Formula; System; Method; Remark; Result
gaseous VF4; name: vanadium tetrafluoride; ωB97X-D3(BJ); a structure keeps a stray imaginary mode; "distance from the vanadium centre to a ligand fluorine atom 1.718 Å; narrowest F–V–F angle 106 °; largest ∠F–V–F 116 °"
gaseous VF; -; PBE0-D3(BJ); -; "coordination bond length V-F, central atom to ligand 1.775 Å; q(V) of the central atom, IAO 0.60 e; q_Bader(V), central atom 0.73 e"